* clean Si0.5Ge0.5(100)-p(2×2) with buckled dimers, O atom (bonded to O, and to Si of the surface) of intact adsorbed O3, at a coverage of 0.82/nm²: HSE06 ΔSCF on r²SCAN+rVV10 geometries (remark: one random arrangement of the alloy; at best metastable, as a reacted form is lower; less sure, as electrons probably drifted into a level that the hole pulls down) core-level O 1s binding energy (from the vacuum level of the adsorbate-free surface, calibrated to one measured line) 536.17 eV